Computed values

Rb$_{2}$RhI$_{2}$Br$_{4}$ (Fmmm, no. 69) was studied in r²SCAN+rVV10, where its DOS(E$_{F}$) (with SOC) equals 0.45 per eV per atom.
MgIrGa$_{4}$ (C2/m, no. 12) was studied in r2SCAN meta-GGA, where its DOS(E$_{F}$) (with SOC) equals 0.24 per eV per atom.
Within r2SCAN meta-GGA, Cu$_{12}$Sb$_{3}$AsS$_{16}$ (Amm2, no. 38) is found to have a DOS(E$_{F}$) (with SOC) of 0.09 per eV per atom.
Within r2SCAN meta-GGA, ZrTaZn$_{6}$ (P4/mmm, no. 123) is found to have a DOS(E$_{F}$) (with SOC) of 0.45 per eV per atom and a spin-orbit-corrected cohesive energy E$_{coh}$ of 2.93 eV/atom.
Within r2SCAN meta-GGA, V$_{3}$Ir$_{3}$Pt$_{2}$ (Immm, no. 71) is found to have a DOS(E$_{F}$) (with SOC) of 0.68 per eV per atom and a spin-orbit-corrected cohesive energy E$_{coh}$ of 5.93 eV/atom.
Within r2SCAN meta-GGA, Mg$_{3}$NbPt$_{12}$ (P4/mmm, no. 123) is found to have a DOS(E$_{F}$) (with SOC) of 0.72 per eV per atom and a spin-orbit-corrected cohesive energy E$_{coh}$ of 5.23 eV/atom.
iridium ditelluride (C2, no. 5) was studied in r²SCAN+rVV10, where its DOS(E$_{F}$) (with SOC) equals 0.26 per eV per atom.
AuSc$_{4}$Se$_{3}$ (P2/c, no. 13) was studied in r2SCAN meta-GGA, where its DOS(E$_{F}$) (with SOC) equals 0.54 per eV per atom.
Within r2SCAN meta-GGA, TaNbVW (F-43m, no. 216) is found to have a DOS(E$_{F}$) (with SOC) of 0.82 per eV per atom and a spin-orbit-corrected cohesive energy E$_{coh}$ of 6.56 eV/atom.
Fr$_{2}$VI$_{6}$ (R-3m, no. 166) was studied in r²SCAN+U+rVV10, where its DOS(E$_{F}$) (with SOC) equals 0.90 per eV per atom.
RuIrSi$_{2}$ (Cm, no. 8) was studied in r2SCAN meta-GGA, where its DOS(E$_{F}$) (with SOC) equals 0.31 per eV per atom and its spin-orbit-corrected cohesive energy E$_{coh}$ equals 6.03 eV/atom.
Within r2SCAN meta-GGA, LaHg2 (P6/mmm) is found to have a DOS(E$_{F}$) (with SOC) of 0.67 per eV per atom.
Within r2SCAN meta-GGA, HfTiIr (Imma, no. 74) is found to have a DOS(E$_{F}$) (with SOC) of 0.72 per eV per atom and a spin-orbit-corrected cohesive energy E$_{coh}$ of 6.54 eV/atom.
Within r2SCAN meta-GGA, Ti$_{5}$IrZn$_{2}$ (I4/mmm, no. 139) is found to have a DOS(E$_{F}$) (with SOC) of 0.62 per eV per atom and a spin-orbit-corrected cohesive energy E$_{coh}$ of 4.47 eV/atom.
Hf$_{2}$Rh$_{5}$Ir (Pbam, no. 55) was studied in r2SCAN meta-GGA, where its DOS(E$_{F}$) (with SOC) equals 0.79 per eV per atom and its spin-orbit-corrected cohesive energy E$_{coh}$ equals 6.38 eV/atom.
Within r2SCAN meta-GGA, Nb$_{4}$Ir$_{5}$Zn (P4/mmm, no. 123) is found to have a DOS(E$_{F}$) (with SOC) of 0.72 per eV per atom and a spin-orbit-corrected cohesive energy E$_{coh}$ of 6.41 eV/atom.
ScRh$_{3}$Sb$_{2}$ (C2/m, no. 12) was studied in r2SCAN meta-GGA, where its DOS(E$_{F}$) (with SOC) equals 0.46 per eV per atom.
Within r2SCAN meta-GGA, MnAu (P4/mmm) is found to have a DOS(E$_{F}$) (with SOC) of 0.35 per eV per atom.
Within r²SCAN+rVV10, AuGeBi (C2) is found to have a DOS(E$_{F}$) (with SOC) of 0.14 per eV per atom.
Within r2SCAN meta-GGA, Ti$_{5}$Mn$_{4}$Ir (P4/mmm, no. 123) is found to have a DOS(E$_{F}$) (with SOC) of 0.67 per eV per atom and a spin-orbit-corrected cohesive energy E$_{coh}$ of 4.59 eV/atom.
Within r2SCAN meta-GGA, Ta$_{2}$Fe$_{3}$Ir (P6$_{3}$/mmc, no. 194) is found to have a DOS(E$_{F}$) (with SOC) of 0.83 per eV per atom and a spin-orbit-corrected cohesive energy E$_{coh}$ of 6.12 eV/atom.
Within r2SCAN meta-GGA, Sc$_{2}$HfGa$_{6}$ (P6/mmm, no. 191) is found to have a DOS(E$_{F}$) (with SOC) of 0.29 per eV per atom.
Within r2SCAN meta-GGA, HfCo$_{4}$Zn (F-43m, no. 216) is found to have a DOS(E$_{F}$) (with SOC) of 1.07 per eV per atom and a spin-orbit-corrected cohesive energy E$_{coh}$ of 4.51 eV/atom.
Within r2SCAN meta-GGA, Ca$_{2}$YPt$_{4}$Ga$_{3}$ (P-4m2, no. 115) is found to have a DOS(E$_{F}$) (with SOC) of 0.47 per eV per atom.